Q: What does r2SCAN-D4//ωB97X-D3(BJ) give for the gas-phase dissociation AuMe2(PMe3) → AuMe(PMe3) + CH3 (remark: not checked against measurements)?
A: The bond dissociation energy at 0 K is 0.24 eV.

Task: estimate the r2SCAN with semicore states result for an In atom (bonded to 6 O at 2.10 to 2.32 Å) in amorphous InGaO_x (In/Ga = 1/1) (quenched structure 1, no defects) (remark: such values missed their lab check, which had only other elements; a learned potential made the glass).
Answer: quadrupole coupling C_Q of ¹¹⁵In 261 MHz

Q: What does DFT (PBEsol) give for lanthanum-on-aluminum-site plus aluminum monovacancy pair in Al2La (Fd-3m, No. 227) (remark: the same calculation in r2SCAN missed its lab check on diffusion in compounds)?
A: The migration barrier is 1.65 eV and the activation energy of diffusion, formation plus migration (stoichiometric crystal at 300 °C) is 4.30 eV.

Q: What does DFT (r2SCAN) give for c-Ge (Fd-3m) containing 1.4×10²¹ Bi atoms per cm³ on lattice sites (3.12 at.%) (periodically repeated neutral dopants, lattice constants fixed at the undoped r2SCAN values, no SOC, L-point conduction band edge) (remark: the same calculation in HSE06 missed its lab check; the sampled k-points may miss some valleys)?
A: The optical effective mass of the electrons is 0.201 m_e and the unscreened plasma energy is 3.06 eV.

Task: estimate the LAK result for substitutional F_O in a TiN(111)/o-Hf0.5Zr0.5O2/TiN(111) stack (d = 1.1 Å from the electrode's outermost plane, interface 1, 3 Ti + 1 Zr coordination, 6.3×10¹³ cm^-2) (remark: one site in one model; includes another atom's leaving its site; far spins add noise; not checked against measurements).
Answer: formation energy at the electrode's Fermi level (against F2 molecules and O2 molecules) 0.52 eV

Q: What does r2SCAN+rVV10 give for the band of the C-C stretch of CH3 bonded to C (mixed with the rock of CH3 bonded to C; N-C stretch of CH3 bonded to N; the higher in wavenumber of 2 such; one mode per cell) at the reacting site after the step Hf(NEtMe)4 → Hf(NEtMe)3* + NEtMe* on bare (0001) surface of β-Si3N4 (cell area 1.5 nm²) (remark: not checked against measurements; the product may have lower forms)?
A: The infrared intensity (per cell, field normal to the surface) is 0.6 km/mol.

Q: What does transition-state theory with Eckart tunneling on ωB97M-V//ωB97X-D3(BJ) give for the gas-phase reaction MoCl5 + Si(OCH3)(OSiH3)3 → Mo(OSi(OSiH3)3)Cl4 + CH3Cl (second reactant: a molecular model of a methoxy group; surface modeled: silica) (remark: not checked against measurements)?
A: The log10 of the rate constant in cm³ molecule⁻¹ s⁻¹ (100 °C, high-pressure limit) is -38.3, the log10 of the rate constant in cm³ molecule⁻¹ s⁻¹ (200 °C, high-pressure limit) is -33.8, the log10 of the rate constant in cm³ molecule⁻¹ s⁻¹ (300 °C, high-pressure limit) is -30.8 and the log10 of the rate constant in cm³ molecule⁻¹ s⁻¹ (400 °C, high-pressure limit) is -28.6.

Q: What does binary-encounter-Bethe (BEB) theory on Hartree-Fock orbitals with an ωB97M-V threshold give for gaseous Ti(OMe)3(SMe) (name: (methanethiolato)trimethoxotitanium) (remark: not checked against measurements; Hartree-Fock's electronic state may differ from DFT's)?
A: The total electron-impact ionization cross section at 70 eV is 22.2 Å², the total electron-impact ionization cross section at 100 eV is 21.9 Å², the total electron-impact ionization cross section at 200 eV is 17.8 Å², the total electron-impact ionization cross section at 500 eV is 10.7 Å² and the total electron-impact ionization cross section at 1000 eV is 6.53 Å².

Task: estimate the r2SCAN+rVV10 result for the band of the umbrella of CH3 bonded to Si (mixed with the rock of CH3 bonded to N; 2 modes per cell) at the reacting site before the step O-H* + O-SiMe2(NMe2)* → (O)2SiMe2* + HNMe2 (earlier: SiMe2(NMe2)2 binds at O-H and loses NMe2 as HNMe2) on amorphous SiO2 surface carrying 4.1 × 10¹⁴ OH/cm² (cell area 1.5 nm²) (remark: such values missed their lab check in r2SCAN+rVV10; one small patch, and a learned potential made the glass).
Answer: harmonic wavenumber of the band's lowest mode 1274 cm-1, harmonic wavenumber of the band's highest mode 1288 cm-1, harmonic wavenumber (as seen by a field normal to the surface) 1286 cm-1 and harmonic wavenumber (as seen by a field parallel to the surface) 1278 cm-1

Task: estimate the DFT (LDA) result for a 5-layer stack of WSe2 in AbA CaC BcB CbC BcB stacking (sites lettered from the bottom, anions in capitals) (remark: not checked against measurements).
Answer: spacing between the facing atomic planes of layers 1 and 2 (from the bottom) 3.081 Å, spacing between the facing atomic planes of layers 2 and 3 (from the bottom) 3.090 Å, spacing between the facing atomic planes of layers 3 and 4 (from the bottom) 3.075 Å and spacing between the facing atomic planes of layers 4 and 5 (from the bottom) 3.066 Å

Q: What does DFT (r2SCAN) give for an In atom (bonded to 5 O; 3.03 Å from the defect) at an O vacancy (charge +2; the missing O was bonded to 2 In, 1 Ga and 1 Zn; nearest metals Ga at 2.1 Å, In at 2.4 Å, In at 2.5 Å, Zn at 2.7 Å and In at 3.0 Å) in amorphous oxide with a metal composition of In:Ga:Zn = 4:2:3 (remark: not checked against measurements; a learned potential made the glass; without the cell's charged background, about 0.2 eV higher per unit of positive charge; with the core hole its sign may differ)?
A: The initial-state In 1s binding-energy shift (relative to its element's mean in the defect-free film) is 0.12 eV and the initial-state In 1s binding-energy shift (relative to the same atom without the defect) is 0.16 eV.

Task: estimate the DD-PBE0 on HSE06 geometries result for the C_N-H_i complex in Si2N2O (Cmc21, No. 36) (charge -1, spin 1/2, about C1 symmetry, nucleus: Si with 1 O at 1.64 Å, 2 N at 1.73 to 1.74 Å and 1 C at 1.77 Å, 2.21 Å from the atom with the most spin) (remark: this charge is never the stable one).
Answer: net spin on the atom (in its Voronoi cell) 0.001 electrons

Q: What does r2SCAN-D4//PBE0-D3(BJ) give for the gas-phase reaction GeMe2(NH2)2 → GeMe2(NH2) + NH2 (remark: not checked against measurements)?
A: The bond dissociation enthalpy at 298 K is 339.5 kJ/mol.

Q: What does DFT (r2SCAN) give for an O atom (bonded to 2 In and 2 Ga; 3.73 Å from the defect) at an O vacancy (charge 0; the missing O was bonded to 3 In and 1 Ga; nearest metals In at 1.7 Å, In at 2.2 Å, Ga at 2.2 Å, In at 2.3 Å and Ga at 3.5 Å) in amorphous InGaZnO4 (a-InGaZnO4) (remark: such values missed their lab check; a learned potential made the glass; it may ionize in a larger cell)?
A: The quadrupole coupling C_Q of ¹⁷O is -1.79 MHz and the field-gradient asymmetry η is 0.53.

Task: estimate the r2SCAN on r2SCAN+rVV10 geometries result for reacted SiHCl3 (split into Cl2HSi (on O) and Cl (on Mo)) on Mo(110)-(2×1) with 0.5 ML of O in threefold hollow sites (coverage 0.89 × 10¹⁴ cm⁻²) (remark: other products may be lower).
Answer: work function with the adsorbate 4.83 eV

Q: What does transition-state theory on r2SCAN-D4//PBE0-D3(BJ) give for the gas-phase reaction HfCl3(NEtMe) → HfCl3(NHMe) + C2H4 (remark: not checked against measurements)?
A: The log10 of the high-pressure rate constant in s⁻¹ (200 °C) is -21.0, the log10 of the high-pressure rate constant in s⁻¹ (300 °C) is -15.0 and the log10 of the high-pressure rate constant in s⁻¹ (400 °C) is -10.7.

Q: What does ωB97M-V//ωB97X-D3(BJ) give for the gas-phase ligand exchange Rh(acac)3 + BH3 → RhH(acac)2 + BH2OC(CH3)(CHC(CH3)(O)) (acac: acetylacetonate) (remark: not checked against measurements)?
A: The reaction enthalpy at 298 K is -112.8 kJ/mol, the Gibbs energy of reaction at 100 °C and 1 bar is -130.5 kJ/mol, the Gibbs energy of reaction at 200 °C and 1 bar is -136.1 kJ/mol, the Gibbs energy of reaction at 300 °C and 1 bar is -141.8 kJ/mol and the Gibbs energy of reaction at 400 °C and 1 bar is -147.5 kJ/mol.

Q: What does r2SCAN+rVV10 give for an N atom (in NH3; bonded to 3 H, and to Ru of the surface) of reacted NH2 (turned into NH3 (with H from the slab, on Ru)) on H/Ru(0001) (1 ML, fcc hollow) (coverage 0.99 × 10¹⁴ cm⁻²) (remark: other products may be lower)?
A: The bond length N-H is 1.02 Å, the bond length N-Ru (to the surface) is 2.26 Å and the height above the adsorbate-free surface's top heavy atom is 2.3 Å.

Q: What does r2SCAN+rVV10 give for Si-doped t-ZrO2 (P42/nmc, 6.25% Si on cation sites) (epitaxially strained to the (111) plane of the polar phase at +3% biaxial strain, in its own lowest-energy orientation, single Zr30Si2O64 SQS) (remark: not checked against measurements; the tetragonal cell is distorted, and is tetragonal only on average)?
A: The calculated band gap (counting any defect levels) is 4.42 eV.

Task: estimate the ωB97M-V/SMD//B3LYP-D4 result for the aqueous reaction Cl2 + Si(OH)2(GeH3)2 → SiCl(OH)2(GeH3) + GeH3Cl (undissociated molecules at 1 mol/L in pure water, no explicit solvent) (remark: checked against only a few measurements).
Answer: Gibbs energy of reaction at 25 °C -364.3 kJ/mol and electronic energy of reaction -365.4 kJ/mol

Q: What does ωB97M-V without VV10//ωB97X-D3(BJ) give for gaseous Hf(iPr)(OMe)3 (name: isopropyltrimethoxohafnium)?
A: The dipole moment is 1.80 D.

Task: estimate the r2SCAN-D4//ωB97X-D3(BJ) result for gaseous CrOBr3 (name: tribromooxochromium) (remark: not checked against measurements; the double hybrid and the other functionals disagree; a ground state's spin is unsure).
Answer: adiabatic ionization energy 9.13 eV

Q: What does DFT (r2SCAN) give for a Ga atom (bonded to 4 O; 2.07 Å from the defect) at an O vacancy (charge +2; the missing O was bonded to 3 In and 1 Ga; nearest metals Ga at 2.1 Å, In at 2.5 Å, In at 2.5 Å, In at 2.6 Å and Zn at 2.8 Å) in amorphous oxide with a metal composition of In:Ga:Zn = 4:1:1 (remark: not checked against measurements; a learned potential made the glass; without the cell's charged background, about 0.2 eV higher per unit of positive charge; with the core hole its sign may differ)?
A: The initial-state Ga 1s binding-energy shift (relative to its element's mean in the defect-free film) is 0.23 eV and the initial-state Ga 1s binding-energy shift (relative to the same atom without the defect) is 0.24 eV.

Task: estimate the DD-RSH-CAM result for Br_C in 4H-SiC (substitutional site 2b, coordination number 4 with Si ligands, mean bond length at the site 1.88 Å).
Answer: emission width at 300 K (hole capture at charge +2) 0.43 eV